DFT results

Compound & System & Theory & Remark & Result \\
\hline
HfO2(001) (monoclinic, fluorinated, bridging F: 7.6 nm⁻²) & Si atom (in SiH3; bonded to 3 H, and to O of the surface) of reacted trisilylamine (split into H6NSi2 (on Hf) and SiH3 (on O)), areal coverage of 0.95 per square nanometer & r2SCAN ΔSCF on r2SCAN+rVV10 geometries & its lab check passed, but had no case like this; one of several forms of this termination; the surface is metastable, as it has a lower form; other products may be lower & Si 2p3/2 BE (vs. E_vac of the adsorbate-free surface, one-point calibration to experiment) 107.40 eV \\
indium gallium oxide (amorphous, 1 In per 5 Ga) & 11 O atoms (those within 4 Å of the defect) at an O vacancy (charge 0; the missing O was bonded to 3 Ga; nearest metals Ga at 1.5 Å, Ga at 1.6 Å, Ga at 2.1 Å, Ga at 3.3 Å and Ga at 3.4 Å) & DFT (r2SCAN) & not checked against measurements; a learned potential made the glass & average defect-induced change in the initial-state O 1s binding energy of the same atoms -0.05 eV \\
(101) facet of SiO2 in the α-cristobalite phase capped with 4.9 Cl per nm² & C atom (in CH3; bonded to 3 H, and to Si of the surface) of reacted AlMe3 (split into C2H6AlCl (with Cl from the slab, with no bond to the surface) and CH3 (on Si)), areal coverage of 0.61 per square nanometer & r2SCAN on r2SCAN+rVV10 geometries & other products may be lower & net Bader charge of the carbon atom in the ground state -0.88 e; Bader atomic charge q(C) in the core-hole final state, hole charge counted -1.46 e; extra electrons in the adsorbate's Bader volumes with the core hole relative to the ground state (overestimate of charge transfer) 0.21 \\
clean Al(111) & ordered monolayer of the phosphonic acid C8H19O3P (R-PO(OH)2 → RPO3H* + ½ H2, R = octyl), 4.15 molecules/nm², 2 per cell & rev-vdW-DF2 & not checked against measurements & Φ_bare 4.23 eV \\
the reaction CH3CH2OH* → CH3CH2O* + H* on Rh(111) precovered with 1.9 acac per nm² & 1.57 nm² cell, acac: acetylacetonate & rev-vdW-DF2 & this method missed its lab check on clean surfaces' barriers; the barrier may be too high, as the path starts above the reactants' lowest state; any barrier to entering the layer is left out & ETS − E(gas-phase reactant) 0.08 eV \\
zinc-blende ZnTe & Al substituting for Zn complexed with P substituting for Te, charge 0, C3v symmetry, local vibrational mode: the 3rd highest of 6 found about its light atoms, 2-fold degenerate & DFT (r2SCAN) & the defect has a further local mode, which wasn't calculated; further local modes may be missing & kinetic energy distribution (KED) fraction for the Al atom in the defect 0.83; kinetic energy distribution (KED) fraction for the P atom in the defect 0.03; largest single-atom fractional contribution to the mode kinetic energy among the 3 Te neighbors 2.69 Å away from the Al of the defect 0.03; squared amplitude of the normalized mass-weighted eigenvector on a Te atom 2.69 Å from the defect Al, 2nd largest of 3 such values 0.03; kinetic energy fraction of the mode localised on the 3rd largest contributor of the 3 Te neighbours at 2.69 Å from the defect Al 0.03 \\
amorphous GeSe2 network & reaction Ge-Se + HF → Ge-F + H-Se of one molecule with one Ge-Se bond, site-averaged over 3 representative bonds & rev-vdW-DF2 on r2SCAN+rVV10 geometries & barely checked against measurements; a learned potential made the glass; probably about 0.2 eV too low, to judge by coupled cluster on molecules; a higher saddle may lie on the way & barrier height from the molecule's lowest-energy configuration adjacent to the bond 1.24 eV \\
the aqueous equilibrium [Hf(HPO4)(H2PO4)(OH)(H2O)3] ⇌ [Hf(HPO4)2(OH)(H2O)2]⁻ + H2O + H⁺ & ligand, in any protonation state: phosphate & PBE0-D3(BJ)/SMD//B3LYP-D4 with 12 explicit outer waters & the same calculation in ωB97M-V/SMD missed its lab check; the method's mean absolute error on like measurements is 2.2 log units & pKa (25 °C) 0.0 \\